Calculated properties

Pca2₁ ZrO₂:N (3.12% anion-site substitution, 1.56% of O sites vacant for charge compensation), (001) film at 0% biaxial strain, Zr32O61N2 cell, lowest unconstrained path found for polarization reversal in 32 formula units by DFT (r2SCAN) (remark: not checked against measurements; its saddle is one of uniform reversal) -> ferroelectric switching energy barrier 33.0 meV per formula unit
HfO₂ (Pca2₁) doped with Ce at 12.5% of the cation sublattice, (111) layer under equibiaxial strain of -2%, one Hf₂₈Ce₄O₆₄ special quasi-random cell, domain-wall-free switching through Pbcm with oxygen displaced across the cation layers by DFT-PBEsol (remark: not checked against measurements) -> ferroelectric switching energy barrier 152.7 meV per formula unit, E_reversed − E_initial (dopants fixed in place) 7.0 meV per formula unit, half of the polarisation reversal 2P_s along the c-axis 70.4 μC/cm²
wz-BeO, stress-free, uniform polarization reversal through the layered hexagonal structure by RPA@r²SCAN on r²SCAN+rVV10 geometries (remark: not checked against measurements; the saddle didn't fully converge; the band's highest image may be no saddle) -> ferroelectric switching energy barrier 308.7 meV per formula unit
Y-doped polar orthorhombic HfO₂ (Pca2₁) with Y on 6.25% of cation sites and charge-compensating vacancies on 1.56% of O sites, (111)-oriented film at +2% biaxial strain, single Hf₃₀Y₂O₆₃ special quasirandom structure, lowest unconstrained polarization-switching path found for 32 formula units by HSE06 on r²SCAN+rVV10 geometries (remark: not checked against measurements; the saddle is unconfirmed) -> ferroelectric switching energy barrier 25.4 meV per formula unit
polar orthorhombic (Pca21) ZrO₂, (011) film at -2% in-plane biaxial strain, single-domain switching via the tetragonal structure by r²SCAN+rVV10 (remark: not checked against measurements) -> ferroelectric switching energy barrier 37.1 meV per formula unit, half of the polarisation reversal 2P_s along the c-axis 57.9 μC/cm², Ps (⊥ film plane) 41.7 μC/cm²
polar orthorhombic (Pca21) ZrO₂ with Ba on 3.12% of the cation sites and Ta on 6.25% of the cation sites, zero external stress, single Zr₂₉Ta₂BaO₆₄ SQS cell, concerted ferroelectric switching via tetragonal geometry by DFT (r2SCAN) (remark: not checked against measurements) -> ferroelectric switching energy barrier 44.4 meV per formula unit, E_reversed − E_initial (dopants fixed in place) -6.2 meV per formula unit, half of the polarisation reversal 2P_s along the c-axis 51.1 μC/cm²
wurtzite ZnO with Ca on 8.33% of the cation sites, (0001) film at 0% biaxial strain, one quasi-random Zn44Ca4O48 cell, uniform polarization reversal through the layered hexagonal structure by r²SCAN+rVV10 (remark: not checked against measurements) -> ferroelectric switching energy barrier 219.2 meV per formula unit, E_reversed − E_initial (dopants fixed in place) 0.0 meV per formula unit, half of the polarisation reversal 2P_s along the c-axis 80.7 μC/cm²
Sr/Ti co-substituted wurtzite AlN with cation-site fractions of 4.17% Sr and 4.17% Ti, zero pressure, single Al₄₄Sr₂Ti₂N₄₈ SQS realization, uniform (no nucleation or domain walls) switching through the layered hexagonal structure by HSE06 on r²SCAN+rVV10 geometries (remark: not checked against measurements) -> ferroelectric switching energy barrier 237.0 meV per formula unit
polar orthorhombic (Pca21) HfO2 with Ho on 6.25% of the cation sites and compensating vacancies on 1.56% of the O sites, stress-free, one quasi-random Hf30Ho2O63 cell, lowest unconstrained path found for polarization reversal in 32 formula units by DFT (r2SCAN) (remark: not checked against measurements) -> ferroelectric switching energy barrier 55.5 meV per formula unit
Zn/Zr co-substituted wurtzite AlN with cation-site fractions of 16.7% Zn and 16.7% Zr, (0001)-oriented film at +1% biaxial strain, single Al₃₂Zn₈Zr₈N₄₈ special quasirandom structure, lowest unconstrained polarization-switching path found for 48 formula units by DFT (r2SCAN) (remark: not checked against measurements) -> ferroelectric switching energy barrier 65.7 meV per formula unit
polar orthorhombic (Pca21) HfO₂ with Sc on 12.5% of the cation sites and W on 6.25% of the cation sites, unstressed, a single quasi-random Hf₂₆Sc₄W₂O₆₄ supercell, uniform P reversal in which polar and spacer layers trade places by DFT-PBEsol (remark: not checked against measurements; another path to the same state is lower) -> ferroelectric switching energy barrier 55.7 meV per formula unit
aluminum- and titanium-doped Pca2_1 Hf₀.₅Zr₀.₅O₂ with the two dopants on 6.25% and 3.12% of the cation sites respectively and 1.56% of the O sites vacant for charge compensation, zero pressure, single Zr₁₅Hf₁₄Al₂TiO₆₃ SQS realization, lowest switching path found with all atoms free to move independently, 32 f.u. by HSE06 on r²SCAN+rVV10 geometries (remark: not checked against measurements) -> ferroelectric switching energy barrier 22.1 meV per formula unit